Calculated properties

- NbTaHfC3 (P-3m1), point defect Sc_Hf, on 1 of 6 sublattice sites: GGA-PBE substitution energy 0.68 eV
- Al4Cu2CoIr (Cmm2), point defect Fe_Co, on 1 of 4 sublattice sites: RPBE (remark: doubtful: it includes the strain energy of another functional's geometry) substitution energy 0.36 eV
- In3AlO6 (R3), Hg substituting for In (site 3 of 3), 1 in 12: rSCAN (remark: doubtful: it includes the strain energy of another functional's geometry) substitution energy 5.15 eV
- MoGeSi (I4mm), Ga substituting for Si, 1 in 9: GGA-PBEsol substitution energy 0.51 eV
- Hf3Zr2N5 (C2/m), O substituting for N (next to 6 Hf), 1 in 15: r²SCAN (remark: doubtful: it includes the strain energy of another functional's geometry) substitution energy -0.94 eV
- aluminum tantalate (AlTaO4) (Cmmm), point defect Si_Al, on 1 of 4 sublattice sites: GGA-PBEsol substitution energy 1.37 eV
- Sc2InN3 (P-3m1), C substituting for N (next to 6 Sc), 1 in 12: DFT-LDA (remark: doubtful: it includes the strain energy of another functional's geometry) substitution energy 4.58 eV
- SnCaF6 (R-3), point defect In_Sn, on 1 of 4 sublattice sites: GGA-PBE substitution energy 3.64 eV
- PbNbS2 (P63/mmc), point defect Te_S, on 1 of 16 sublattice sites: DFT-LDA substitution energy 1.71 eV
- InScO3 (R32), point defect Hg_In, on 1 of 8 sublattice sites: MACE-MPA-0 (machine-learned potential) substitution energy 3.87 eV
- 1T-SnSe2 (P-3m1), Ga substituting for Sn, 1 in 9: PBEsol+D3(BJ) (remark: doubtful: it includes the strain energy of another functional's geometry) substitution energy 0.56 eV
- Cd2SSe (P3m1), Au substituting for Cd (next to 3 S and 1 Se), 1 in 18: BLYP+D3 (remark: doubtful: it includes the strain energy of another functional's geometry) substitution energy 2.62 eV
- PbSe (Cmcm), Te substituting for Se, 1 in 12: r2SCAN+rVV10 (remark: doubtful: it includes the strain energy of another functional's geometry) substitution energy 0.52 eV
- VPBr (P63mc), point defect Se_Br, on 1 of 8 sublattice sites: DFT-LDA (remark: doubtful: it includes the strain energy of another functional's geometry) substitution energy 0.41 eV
- ordered TiSi0.75Ge0.25 (Fmmm), point defect Al_Ge, on 1 of 4 sublattice sites: GGA-PBEsol substitution energy 0.09 eV
- BiSbSeTe2 (R3m), Ge substituting for Sb, 1 in 7: PET-OMAD-S+D3(BJ) (machine-learned potential) substitution energy 0.05 eV